First-principles data

With harmonic transition-state theory on RPBE//rev-vdW-DF2, we obtain for the bond scission of adsorbed CHOH that gives COH* and H* on ruthenium (101̄1) a log10 of the backward rate constant in s⁻¹ (300 °C, per site at unit coverages) of 1.9.
Calculations on Mo at the fcc Cu Σ5 (210)[001] symmetric tilt GB (substituting on the most compressed Cu site, one solute atom per 0.86 nm²) with r²SCAN (remark: this method missed its lab check) yield a segregation energy from a substitutional site in bulk Cu (negative if bound) of -0.07 eV.